Computed values

Formula & System & Method & d_min(S_ads···H_surf), nonbonded [angstrom] & Largest change in S–H bond distance upon adsorption [angstrom] \\
\hline
H2S on Si(111) terminated by one CH3 group per surface Si atom & coverage 0.87 per nm², intact & r2SCAN+rVV10 & 3.02 & 0.002 \\